Calculated properties

## Au2 K2 P2 Se6 (C2/m)
r2SCAN + spin-orbit coupling results
remark: The undoped crystal's own electrons and holes change the coefficient by 10 μV/K or more up to 10¹⁸ per cm³ at 900 K, and the second set's often at heavier doping and lower temperature too. Those values hang on the gap, and on giving electrons and holes the same relaxation time. r2SCAN usually makes a gap too narrow. HSE06 gives these bands a gap of 1.74 eV
intrinsic electrical conductivity in the most conductive direction divided by the relaxation time at 600 K: 9.9e-05 ×10¹⁸ per Ω m s
intrinsic electrical conductivity in the most conductive direction divided by the relaxation time at 900 K: 0.010 ×10¹⁸ per Ω m s
undoped σ/τ along the second-best conducting axis at 600 K: 3.5e-05 ×10¹⁸ per Ω m s
undoped σ/τ along the second-best conducting axis at 900 K: 0.0033 ×10¹⁸ per Ω m s
undoped electrical conductivity normalised by relaxation time τ (third principal axis, 600 K): 2.4e-05 ×10¹⁸ per Ω m s
undoped electrical conductivity normalised by relaxation time τ (third principal axis, 900 K): 0.0021 ×10¹⁸ per Ω m s

## As1 La1 O3 (P2_1/m)
r2SCAN results
ε∞: 4.56
vibrational part of the static dielectric constant: 18.2
refractive index (RI): 2.14
Δn: 0.045
below-gap reflectance: 0.131
αe: 9.19 Å³ per formula unit

## BaTeS3 (Pnma), electrons
r2SCAN + spin-orbit coupling results
Seebeck coefficient S at T = 900 K and doping concentration 1e+18 cm⁻³: -710 uV/K
Seebeck coefficient S at T = 900 K and doping concentration 1e+19 cm⁻³: -512 uV/K
Seebeck coefficient S at T = 900 K and doping concentration 1e+20 cm⁻³: -315 uV/K
Seebeck coefficient S at T = 900 K and doping concentration 1e+21 cm⁻³: -130 uV/K

## Ba1 Cu1 F4 (Cmc2_1)
r2SCAN results
calculated Eg (nonpolar reference): 1.18 eV